According to r2SCAN with HSE06 band edges, a Ga-on-C substitution (Ga_{C}) in 4H-CSi (substitutional site 2b, coordination number 4 with Si ligands, mean bond length at the site 1.88 Å) (remark: a charge may not be stable; this method missed its lab check) has a max. stable charge state q of 3 e.

At the DD-RSH-CAM level, a Ge-on-Al substitution (Ge_{Al}) in Al₃N₄Y (#8) (ordered-alloy cell, site 2a, N coordination number 4, mean interatomic distance to these N atoms 1.96 Å) (remark: this method missed its lab check) shows a max. stable charge state q of 1 e and a minimum stable charge state of -1 e.

According to HSE06, Cr on Ge's site in zinc-blende GeSi (F-43m) (remark: this method missed its lab check) has a max. stable charge state q of 0.00 e and a minimum stable charge state of -1 e.

At the HSE06 level, a Sn-on-Si substitution (Sn_{Si}) in B20 RuSi (remark: a further charge may be stable; this method missed its lab check) shows a max. stable charge state q of 0.00 e.

According to HSE06, interstitial Cl in tetragonal PbTiO3 (P4mm) (remark: a lower state may be missing; the guest may have taken a host atom's site; this method missed its lab check) has a max. stable charge state q of 1 e and a minimum stable charge state of -1 e.

According to HSE06, an As-on-O substitution (As_{O}) in bixbyite In₂O₃ (#206) (remark: a further charge may be stable; not checked against measurements) has a max. stable charge state q of 5 e and a minimum stable charge state of 0.00 e.

At the r2SCAN+rVV10 with HSE06 band edges level, C on Te's site in α-GeTe (R3m) (remark: a further charge may be stable; this method missed its lab check) shows a max. stable charge state q of 0.00 e and a minimum stable charge state of -2 e.

According to HSE06, Zr on B's site in cubic BAs (F-43m) (remark: a further charge may be stable; this method missed its lab check) has a max. stable charge state q of 1 e and a minimum stable charge state of 0.00 e.

According to r2SCAN with HSE06 band edges, a H interstitial (Hᵢ) in rutile GeO₂ has a max. stable charge state q of 1 e and a minimum stable charge state of 0.00 e.

At the HSE06 level, a Br-on-O substitution (Br_{O}) in alpha-NbO₂ (#88) (16f Wyckoff site, 3 Nb neighbours, mean distance 2.04 Å) (remark: a lower state may be missing; a further charge may be stable; this method missed its lab check) shows a max. stable charge state q of 1 e and a minimum stable charge state of 0.00 e.

According to HSE06, a Cl interstitial (Clᵢ) in C-type O₃Y₂ (remark: a lower state may be missing; the guest may have taken a host atom's site; a further charge may be stable; this method missed its lab check) has a max. stable charge state q of 1 e and a minimum stable charge state of -1 e.

At the HSE06 level, a H interstitial (Hᵢ) in zinc-blende AlAs (#216) shows a max. stable charge state q of 1 e and a minimum stable charge state of -1 e.

At the r2SCAN+rVV10 with HSE06 band edges level, a Fe interstitial (Feᵢ) in hexagonal BN (remark: a lower state may be missing) shows a max. stable charge state q of 2 e.

According to DD-RSH-CAM, Li on Si's site in Si2ON2 (Cmc21) (remark: a further charge may be stable) has a max. stable charge state q of 3 e and a minimum stable charge state of -3 e.

At the DD-RSH-CAM level, a Ge-on-W substitution (Ge_{W}) in 2H-S₂W shows a max. stable charge state q of 0.00 e and a minimum stable charge state of -2 e.

At the HSE06 level, a Ca-on-Ga substitution (Ca_{Ga}) in GaInO₄Zn (#160) (remark: a further charge may be stable; not checked against measurements) shows a max. stable charge state q of 0.00 e and a minimum stable charge state of -1 e.

At the HSE06 level, P on O's site in HfZrO4 (P21) (an ordered alloy, on the 2a site with 2 Zr + 1 Hf + 1 O neighbours at a mean 2.21 Å) (remark: a further charge may be stable; not checked against measurements) shows a max. stable charge state q of 5 e and a minimum stable charge state of -1 e.

According to r2SCAN with HSE06 band edges, a Sn-on-Hf substitution (Sn_{Hf}) in zircon-type HfO₄Si (remark: a further charge may be stable) has a max. stable charge state q of 0.00 e and a minimum stable charge state of -2 e.

According to DD-RSH-CAM, a B-on-O substitution (B_{O}) in bixbyite Dy₂O₃ (remark: a further charge may be stable) has a max. stable charge state q of 5 e and a minimum stable charge state of -3 e.

According to HSE06, a Ta interstitial (Taᵢ) in gamma-InSe (remark: a lower state may be missing; a charge may not be stable; a further charge may be stable; this method missed its lab check) has a max. stable charge state q of 3 e.

At the DD-RSH-CAM level, Co on In's site in InAl7N8 (Cm) (an ordered alloy) (remark: a charge may not be stable; this method missed its lab check) shows a max. stable charge state q of 3 e.

At the r2SCAN with HSE06 band edges level, a Gd-on-Y substitution (Gd_{Y}) in rhombohedral FOY (#166) (remark: the carriers may be the host's own; a further charge may be stable) shows a max. stable charge state q of 0.00 e.

According to r2SCAN with HSE06 band edges, a Si-on-Pb substitution (Si_{Pb}) in O₆Pb₂TiZr (#160) (3a site, CN = 9 (O), d_avg = 2.77 Å) has a max. stable charge state q of 2 e and a minimum stable charge state of 0.00 e.

At the r2SCAN with HSE06 band edges level, Ga on Si's site in alpha-Si3N4 (P31c) (on the 6c site with 4 N neighbours at a mean 1.73 Å) (remark: a further charge may be stable; this method missed its lab check) shows a max. stable charge state q of 0.00 e and a minimum stable charge state of -1 e.